First-principles data

Compound, Space group, System, Method, Result
ZnLaScCd, I-4m2, on the lattice of MgLaScCd, TASK, DOS within ~0.2 eV of E_F 0.880 states/eV per atom; mean Fermi speed 3.648 10⁵ m/s
FrCs2TaO4, I-42m, -, r2SCAN, lowest Γ-point phonon frequency excluding acoustic modes (imaginary reported as negative) -41.58 cm⁻¹